Computed values

compound	space group	system	method	remark	result
NiSi2	Fm-3m	Mg on Ni's site	RPBE	not checked against measurements	relaxation volume 18.5 Å3; slope of the defect formation energy versus biaxial strain in the (001) plane (tensile positive) -93 meV/%; ∂E_form/∂ε for [100] uniaxial loading with free lateral relaxation, tensile strain positive -27 meV/%
monoclinic hafnium(IV) oxide	-	defect pair of a Mg dopant on a Hf site and an O vacancy defect (Mg_{Hf}–Vac_{O}), in its lowest form at each charge	DFT-HSE06	not checked against measurements	relaxation volume ΔV_rel of the 0 charge state -1.7 Å3; slope of the defect formation energy versus biaxial strain in the (001) plane (tensile positive) for charge state 0 15 meV/%; strain derivative of the defect formation energy under uniaxial tension along [100], charge state 0 -11 meV/%
4H-carborundum	-	B interstitial (B_{i}), in its lowest form at each charge	DD-r²SCAN	not checked against measurements	relaxation volume ΔV_rel of the +2 charge state, Fermi energy at the valence band edge 2.7 Å3; charge-state +2 relaxation volume, Fermi level pinned to the conduction band edge 3.7 Å3; strain derivative of the defect formation energy, dE_f/dε, for biaxial tension in the (001) plane, q = +2, E_F at the VBM -57 meV/%; dE_f/dε (uniaxial stress ∥ [100], tensile ε > 0, q = +2, E_F = E_VBM) -23 meV/%
wurtzite aluminium nitride	#186	Tc dopant on an Al site (Tc_{Al}), in its lowest form at each charge	DD-r²SCAN	not checked against measurements	relaxation volume ΔV_rel of the +1 charge state, Fermi energy at the valence band edge 3.9 Å3; charge-state +1 relaxation volume, Fermi level pinned to the conduction band edge 10.9 Å3; strain derivative of the defect formation energy, dE_f/dε, for biaxial tension in the (001) plane, q = +1, E_F at the VBM -53 meV/%; strain derivative of the defect formation energy for uniaxial stress along [100] (tensile strain positive), charge state +1, E_F at the VBM, minimum over defect orientations -24 meV/%; max ∂E_form/∂ε for [100] uniaxial stress, tension positive, maximum taken over orientations, charge state q = +1, ε_F = VBM -8 meV/%
c-elemental silicon	-	defect pair of a substitutional Zn impurity and a Na interstitial (Zn_{Si}–Na_{i}), in its lowest form at each charge	DFT-HSE06	-	relaxation volume ΔV_rel of the 0 charge state 17.5 Å3; (dE_f/dε_∥)_min over orientations, (001) biaxial strain, tension positive, q = 0 -143 meV/%; upper bound over defect orientations of the formation energy change per unit tensile biaxial strain in the (001) plane, defect charge 0 -131 meV/%; strain sensitivity of the defect formation energy under [110] uniaxial tensile stress, signed minimum over orientations (q = 0) -86 meV/%; highest slope of formation energy vs. tensile strain among defect orientations, uniaxial stress along [110], charge 0 -36 meV/%
monoclinic gallium sesquioxide	-	Zn dopant on a Ga site (Zn_{Ga}), in its lowest form at each charge	DFT-HSE06	not checked against measurements	relaxation volume ΔV_rel of the +1 charge state, Fermi energy at the valence band edge 6.1 Å3; charge-state +1 relaxation volume, Fermi level pinned to the conduction band edge 13.5 Å3
fcc copper	-	Au–vacancy pair (Au_{Cu}–Vac_{Cu}), in the lowest form on its migration path	DFT-r2SCAN	a rival form or path lies close; the same calculation in PBEsol missed its lab check	relaxation volume 2.7 Å3
rock salt magnesium monoxide	-	Sn dopant on a Mg site (Sn_{Mg}), in its lowest form at each charge	DFT-HSE06	not checked against measurements	relaxation volume ΔV_rel of the 0 charge state 17.3 Å3; slope of the defect formation energy versus biaxial strain in the (001) plane (tensile positive) for charge state 0 -246 meV/%; strain derivative of the defect formation energy under uniaxial tension along [110], charge state 0 -117 meV/%
monoclinic ZrO2	P21/c	interstitial Zr, in its lowest form at each charge	DD-r²SCAN	not checked against measurements	relaxation volume ΔV_rel of the +3 charge state, Fermi energy at the valence band edge 18.5 Å3; charge-state +3 relaxation volume, Fermi level pinned to the conduction band edge 19.4 Å3
zinc blende aluminium arsenide	-	defect pair of a H interstitial and a H interstitial (H_{i}–H_{i}), in its lowest form at each charge	DFT-HSE06	not checked against measurements	relaxation volume ΔV_rel of the 0 charge state 4.7 Å3; (dE_f/dε_∥)_min over orientations, (001) biaxial strain, tension positive, q = 0 -35 meV/%; upper bound over defect orientations of the formation energy change per unit tensile biaxial strain in the (001) plane, defect charge 0 -18 meV/%; strain sensitivity of the defect formation energy under [110] uniaxial tensile stress, signed minimum over orientations (q = 0) -17 meV/%; highest slope of formation energy vs. tensile strain among defect orientations, uniaxial stress along [110], charge 0 -9 meV/%
disilicon dinitride oxide	#36	Al dopant on a Si site (Al_{Si}), in its lowest form at each charge	DD-r²SCAN	not checked against measurements	relaxation volume ΔV_rel of the -1 charge state, Fermi energy at the valence band edge 8.6 Å3; charge-state -1 relaxation volume, Fermi level pinned to the conduction band edge -1.6 Å3; strain derivative of the defect formation energy, dE_f/dε, for biaxial tension in the (001) plane, q = -1, E_F at the VBM -142 meV/%; dE_f/dε (uniaxial stress ∥ [100], tensile ε > 0, q = -1, E_F = E_VBM) -73 meV/%
B2 nickel monoaluminide	#221	Mn dopant on a Ni site (Mn_{Ni})	RPBE	not checked against measurements	relaxation volume 0.8 Å3; m_loc (solute) 0.7 Bohr magnetons; defect-induced magnetic moment change ΔM 1.1 Bohr magnetons; slope of the defect formation energy versus biaxial strain in the (001) plane (tensile positive) -5 meV/%; ∂E_form/∂ε for [100] uniaxial loading with free lateral relaxation, tensile strain positive -1 meV/%
diamond-cubic germanium	-	defect pair of a substitutional B impurity and a substitutional P impurity (B_{Ge}–P_{Ge}), in its lowest form at each charge	DD-r²SCAN	-	relaxation volume ΔV_rel of the 0 charge state -27.2 Å3; slope of the defect formation energy versus biaxial strain in the (001) plane (tensile positive) for charge state 0 163 meV/%; strain sensitivity of the defect formation energy under [110] uniaxial tensile stress, signed minimum over orientations (q = 0) 78 meV/%; highest slope of formation energy vs. tensile strain among defect orientations, uniaxial stress along [110], charge 0 82 meV/%
hexagonal gallium mononitride	-	Ni interstitial (Ni_{i}), in its lowest form at each charge	DFT-HSE06	not checked against measurements	relaxation volume ΔV_rel of the +2 charge state, Fermi energy at the valence band edge 10.0 Å3; charge-state +2 relaxation volume, Fermi level pinned to the conduction band edge 22.2 Å3; strain derivative of the defect formation energy, dE_f/dε, for biaxial tension in the (001) plane, q = +2, E_F at the VBM -281 meV/%; dE_f/dε (uniaxial stress ∥ [100], tensile ε > 0, q = +2, E_F = E_VBM) -95 meV/%
indium gallium zinc oxide	#10	defect pair of a Si dopant on a Ga site and an In vacancy defect (Si_{Ga}–Vac_{In}), with its cations ordered, in its lowest form at each charge	DD-r²SCAN	not checked against measurements	relaxation volume ΔV_rel of the -2 charge state, Fermi energy at the valence band edge -2.8 Å3; charge-state -2 relaxation volume, Fermi level pinned to the conduction band edge -10.2 Å3; strain derivative of the defect formation energy, dE_f/dε, for biaxial tension in the (001) plane, q = -2, E_F at the VBM 107 meV/%; dE_f/dε (uniaxial stress ∥ [100], tensile ε > 0, q = -2, E_F = E_VBM) 26 meV/%
CuAl2	I4/mcm	Ar on Al's site	DFT-r2SCAN	-	relaxation volume in a 192-site supercell 18.1 Å3; separation between the defect atom and its nearest Al neighbour 2.84 Å; off-center displacement of the Ar defect atom 0.40 Å
rutile tin(IV) oxide	-	N dopant on an O site (N_{O}), in its lowest form at each charge	DD-r²SCAN	not checked against measurements	relaxation volume ΔV_rel of the -1 charge state, Fermi energy at the valence band edge 3.4 Å3; charge-state -1 relaxation volume, Fermi level pinned to the conduction band edge -5.2 Å3; strain derivative of the defect formation energy, dE_f/dε, for biaxial tension in the (001) plane, q = -1, E_F at the VBM -59 meV/%; dE_f/dε (uniaxial stress ∥ [100], tensile ε > 0, q = -1, E_F = E_VBM) -12 meV/%
Ag	Fm-3m	interstitial F, in the lowest form on its migration path	DFT-PBEsol	this method missed its lab check	relaxation volume 16.9 Å3
bixbyite diindium trioxide	#206	Hg dopant on an In site (Hg_{In}), in its lowest form at each charge	DFT-r2SCAN	not checked against measurements	relaxation volume ΔV_rel of the -1 charge state, Fermi energy at the valence band edge 6.8 Å3; charge-state -1 relaxation volume, Fermi level pinned to the conduction band edge 1.4 Å3; minimum dE_f/dε over defect orientations for biaxial tensile strain in the (001) plane, q = -1, E_F at the VBM -78 meV/%; maximum dE_f/dε over defect orientations for biaxial tensile strain in the (001) plane, q = -1, E_F at the VBM -61 meV/%; strain derivative of the defect formation energy for uniaxial stress along [110] (tensile strain positive), charge state -1, E_F at the VBM, minimum over defect orientations -31 meV/%; max ∂E_form/∂ε for [110] uniaxial stress, tension positive, maximum taken over orientations, charge state q = -1, ε_F = VBM -11 meV/%
C-type yttrium sesquioxide	-	Hf dopant on an Y site (Hf_{Y}), in its lowest form at each charge	DD-r²SCAN	not checked against measurements	relaxation volume ΔV_rel of the +1 charge state, Fermi energy at the valence band edge -8.0 Å3; charge-state +1 relaxation volume, Fermi level pinned to the conduction band edge -3.4 Å3; minimum dE_f/dε over defect orientations for biaxial tensile strain in the (001) plane, q = +1, E_F at the VBM 73 meV/%; maximum dE_f/dε over defect orientations for biaxial tensile strain in the (001) plane, q = +1, E_F at the VBM 83 meV/%; strain derivative of the defect formation energy for uniaxial stress along [110] (tensile strain positive), charge state +1, E_F at the VBM, minimum over defect orientations 14 meV/%; max ∂E_form/∂ε for [110] uniaxial stress, tension positive, maximum taken over orientations, charge state q = +1, ε_F = VBM 45 meV/%
hcp titanium	-	single vacancy (Vac_{Ti})	DFT-r2SCAN	the same calculation in PBEsol missed its lab check	relaxation volume -6.6 Å3; slope of the defect formation energy versus biaxial strain in the (001) plane (tensile positive) 31 meV/%; ∂E_form/∂ε for [100] uniaxial loading with free lateral relaxation, tensile strain positive 10 meV/%
Pt	Fm-3m	Pt vacancy at the coherent twin boundary on (111)	DFT-r2SCAN	-	defect relaxation volume away from the fault, in the bulk-like region -6.9 Å3
alpha-quartz silicon(IV) oxide	-	Si interstitial (Si_{i}), in its lowest form at each charge	DFT-HSE06	not checked against measurements	relaxation volume ΔV_rel of the +2 charge state, Fermi energy at the valence band edge 17.8 Å3; charge-state +2 relaxation volume, Fermi level pinned to the conduction band edge 51.4 Å3; strain derivative of the defect formation energy, dE_f/dε, for biaxial tension in the (001) plane, q = +2, E_F at the VBM -84 meV/%; strain derivative of the defect formation energy for uniaxial stress along [100] (tensile strain positive), charge state +2, E_F at the VBM, minimum over defect orientations -95 meV/%; max ∂E_form/∂ε for [100] uniaxial stress, tension positive, maximum taken over orientations, charge state q = +2, ε_F = VBM 5 meV/%
zinc blende Si0.5Ge0.5	-	Mn interstitial (Mn_{i}), an ordered alloy, in the lowest form on its migration path	DFT-PBEsol	not checked against measurements	relaxation volume ΔV_rel of the +1 charge state, Fermi energy at the valence band edge 6.2 Å3; charge-state +1 relaxation volume, Fermi level pinned to the conduction band edge 3.1 Å3